First-principles data

- rhenium cobalt nitride (Re₇CoN₂) (P6̄m2, #187): r2SCAN meta-GGA enthalpy of formation -0.04 eV per atom
- lithium thallium bromide (LiTl₂Br₃) (Cmcm, #63): HSE06 hybrid DFT calculated E_g^dir 3.52 eV
- Fe2Rh3 (I4/mmm): r2SCAN meta-GGA atomic volume 13.7 A^3/atom
- cobalt scandium fluoride (Co₃Sc₂F₁₅) (P2/m, #10): r2SCAN+U calculated band gap E_g 2.27 eV